First-principles data

[LAK on r²SCAN geometries] low-density non-crystalline InGaZnO4 (mass density 5.24 g/cm³), 24 In atoms, sample 3, generated by quenching, no defect introduced (remark: such values missed their lab check, which had only other elements; a learned potential made the glass): avg. ¹¹⁵In QCC magnitude (C_Q, all sites) = 223 MHz, average absolute nuclear quadrupole coupling constant (C_Q) of ¹¹⁵In for the 15 sites with 5-fold oxygen coordination = 241 MHz, average absolute nuclear quadrupole coupling constant (C_Q) of ¹¹⁵In for the 7 sites with 6-fold oxygen coordination = 176 MHz
[r²SCAN+rVV10//rev-vdW-DF2] elementary step CCHCCHC* → CCHC* + CHC* on Ru(0001) at an O precoverage of 9.8 nm⁻², periodic surface cell of 1.02 square nanometres (remark: the same calculation in rev-vdW-DF2 missed its lab check on clean surfaces' barriers; the layer rearranges into a higher form than its reference, and a lower one may exist; no saddle was found on the path): Ea along the proposed path (from the adsorbed reactant) = 1.68 eV, maximum energy along the proposed path relative to the separately adsorbed products = 1.12 eV, shift in the gas-referenced energy maximum of the proposed path relative to the clean surface = 2.42 eV
[HSE06-D3(BJ)//r²SCAN+rVV10 with a ωB97M-V cluster correction] otherwise chlorine-covered silicon (001)-(2×1) surface, reaction Cl* + H* → HCl(g) (recombinative desorption) at the two atoms of one dimer (Si-Cl and Si-H), 2.36 nm² simulation cell (remark: r2SCAN+rVV10 missed its lab check on barriers; the saddle may be that of another motion): Ea = 2.58 eV, reverse activation energy from the adsorbed products = 0.13 eV, energetic span δE, max(Ej − Ei) with state j after state i, desorption included = 3.08 eV
[rev-vdW-DF2] dissociation of adsorbed Mo(N(CH3)2) into Mo* and N(CH3)2* on Mo(111): r(Mo···N) of the scissile bond in the transition structure = 2.68 Å, magnitude of the imaginary vibrational wavenumber at the saddle point, slab kept rigid = 217 cm^-1, transition-state net Bader charge of the adsorbate = -0.61 e, zero-point energy correction to the forward activation energy = -0.06 eV
[binary-encounter-Bethe (BEB) theory on Hartree-Fock orbitals with an ωB97M-V threshold] gaseous WO2(OH), name: hydroxodioxotungsten (remark: not checked against measurements; Hartree-Fock's electronic state may differ from DFT's): total electron impact ionisation cross-section at 10 eV = 0.0125 Å², total electron impact ionisation cross-section at 12 eV = 0.138 Å², total electron impact ionisation cross-section at 15 eV = 0.537 Å², total electron impact ionisation cross-section at 20 eV = 2.07 Å², total electron impact ionisation cross-section at 30 eV = 4.63 Å², total electron impact ionisation cross-section at 50 eV = 7.03 Å²
[B2GP-PLYP-D3(BJ)//ωB97X-D3(BJ)] the gas-phase dissociative electron attachment e⁻ + AlCl(PH3) → Al(PH3)⁻ + Cl (remark: not checked against measurements): thermochemical threshold at 0 K = 4.61 eV
[HSE06-D3(BJ)//r²SCAN+rVV10] OH-terminated amorphous HfO2 (6.7 OH nm⁻²), reaction CF3C2H4SH → C3H4F3S* + H* (by S-H scission), 1.19 nm² periodic slab model (remark: r2SCAN+rVV10 missed its lab check on barriers; one patch of a glass that a learned potential made): Ea from the adsorbed state = 0.15 eV, apparent activation energy relative to the separated reactants = -0.98 eV
[DD-PBE0 on HSE06 geometries] alpha-quartz SiO2 (P3221), Al on Si's site, charge 0, spin 1/2, about C1 symmetry, nucleus: Al with 4 O at 1.69 to 1.83 Å, part of the defect, 1.83 Å from the atom with the most spin (remark: HSE06, which gave the structure, may spread the hole too far): ²⁷Al CQ = 15.9 MHz, N↑ − N↓ in the atom's Voronoi cell = -0.009 electrons
[rev-vdW-DF2//r²SCAN+rVV10] β-Si3N4(0001) with 6.0 F and 6.0 NH per nm² and adsorbed N2H4, non-dissociative adsorption, θ = 0.67 nm⁻² (remark: not checked against measurements): Ead (negative values indicate attraction to the surface) = -0.50 eV
[transition-state theory on ωB97M-V//r²SCAN+rVV10] OH-terminated amorphous Al2O3 (7.2 OH nm⁻²), reaction OH* + EtSH → SEt* + H2O (EtSH = ethanethiol), at a gas pressure of 10 Pa, in a 1.11 nm² simulation cell (remark: r2SCAN+rVV10 missed its lab check on sticking probabilities; an unconfirmed saddle; one patch of a glass that a learned potential made; other bonds change too; the slab has a lower form; with estimated vibrations): log10 of the forward rate constant from the adsorbed state (s⁻¹) at 250 °C = 5.1
[LC-ωPBE-D3(BJ)/SMD//B3LYP-D4] HF2⁻-mediated Ge–Si bond scission in the SiGe model cluster Ge(SiH3)F2-SiH3 in water, 3 additional explicit H₂O, etchant at 1 mol L⁻¹, associative reaction path (remark: this method missed its lab check; the change with temperature is unreliable; B3LYP-D4 and ωB97M-V disagree, so the saddle may be misplaced; ωB97M-V's barriers for Ge and SiGe are far above those from measured etch rates): per-bond log10 TST rate (rate in s⁻¹) for 1 M etchant at T = 80 °C = -12.7
[HSE06//r²SCAN+rVV10] restructured clean β-Ga2O3(010) after a surface hydrogen uptake of 14.6 atoms nm⁻², removal of one surface atom as H2O(g), in-plane supercell area: 1.37 nm2 (remark: not checked against measurements; a rebuilt layer, which a real surface needn't reach; an upper bound): E_removal (easiest site found, any ligands from the surface) = 0.42 eV
[transition-state theory on r²SCAN+rVV10] clean Cu(111) surface, reaction HfCp(NMe2)3 → C11H22HfN3* + H* (by C-H scission; HfCp(NMe2)3 = (cyclopentadienyl)tris(dimethylamido)hafnium) at a full inhibitor layer of hexafluoroacetylacetone (enol) (bound by Hhfac → C5HO2F6* + ½ H2; 2.7 per nm²), less one molecule per cell,, at a gas pressure of 10 Pa, in a 1.48 nm² simulation cell (remark: not checked against measurements; a product has no bond to the surface, and might desorb; an unconfirmed saddle; assumes that the H is carried off; the inhibitors move aside, over an unknown barrier; with estimated vibrations): lg(r_net / s⁻¹) per site, competing pathways excluded, T = 150 °C = 4.1, lg(r_net / s⁻¹) per site, competing pathways excluded, T = 250 °C = 3.9, lg(r_net / s⁻¹) per site, competing pathways excluded, T = 350 °C = 3.3